First-principles data

compound & space group & case & functional & surface energy [J/m²] \\
\hline
CeSb & Fm-3m & (001) surface, 9.4 Å film & MACE-MPA-0 (machine-learned potential) & 0.57 \\